Simulation summary

the reaction Si3H8* → SiH3SiH2SiH2* + H* on Ni/Si-terminated NiSi(111) precovered with 2.6 PF3 per nm² (1.16 nm² cell) was studied in harmonic transition-state theory on optB88-vdW//rev-vdW-DF2 (remark: the same calculation in rev-vdW-DF2 missed its lab check on clean surfaces' barriers), where its log10 of the reverse rate constant in s⁻¹ at 300 °C, per site at unit coverages equals 0.0.

Within HSE06 on r2SCAN geometries, an O atom (bonded to 3 Ga at 1.89 to 2.08 Å) in amorphous Ga-Zn oxide (Ga:Zn = 2:1) (defect-free, quenched sample 7) (remark: such values missed their lab check; a learned potential made the glass) is found to have a ¹⁷O C_Q of 5.54 MHz.

An O atom (bonded to 2 Ga and 1 Zn; 3.69 Å from the defect) at an O vacancy (charge +2; the missing O was bonded to 1 In, 2 Ga and 1 Zn; nearest metals In at 2.0 Å, Ga at 2.3 Å, Zn at 2.4 Å, Ga at 2.4 Å and In at 2.7 Å) in amorphous In-Ga-Zn oxide (In:Ga:Zn = 1:3:2) was studied in LAK on r2SCAN geometries (remark: such values missed their lab check; a learned potential made the glass; includes a lasting rearrangement of the glass), where its ¹⁷O C_Q equals -4.50 MHz.

Within r2SCAN-D4/SMD//B3LYP-D4, the aqueous MoO2(OH)-OMoO2OH + HF2⁻ reaction (Mo–O cleavage, MoO3 cluster model) (6 further explicit waters, etchant at 1 mol/L, a path on which the metal first binds the new group) (remark: this method missed its lab check; includes the metal's uptake of water; the metal may hold too few waters; forms with a further bridge, which can be much lower, were left out) is found to have a Gibbs free energy of the product complex relative to the separated reactants at 25 °C of -48.3 kJ mol⁻¹.